{"compound": "Ir2Te2ICl", "space_group": "Pmm2", "method": "r2SCAN+rVV10", "mass per unit volume [g/cm³]": 8.52, "energy relative to competing phases [meV per atom]": 52, "atomisation energy per atom [eV/atom]": 4.16, "total DOS at the Fermi energy [per eV per atom]": 0.09}
{"compound": "CsNa2Bi", "space_group": "Pmmn", "method": "r2SCAN+rVV10", "average volume per atom [Å^3/atom]": 39.8}
{"compound": "Ac2Th2O6Te", "space_group": "P4/nmm", "method": "r2SCAN", "CBM effective mass [m_0]": 0.93}
{"compound": "MgGa2Te4", "space_group": "I-4", "method": "r2SCAN", "ε_elec from r2SCAN": 7.73}